Compound  Case  Functional  Remark  Passivation reaction energy (negative if exothermic) exchanging atoms with α-rhombohedral B and graphite (Fermi level at mid-gap of 4H-SiC) [eV]
B substituting for the C atom at a dangling-bond site (three Si back bonds) near the interface between SiO₂ and the polar faces of 4H-SiC  interface 2 (SiO₂ on the carbon face, (0001̄), of 4H-SiC), 0.9 Å into the 4H-SiC  HISS  one site in one model; not checked against measurements  0.92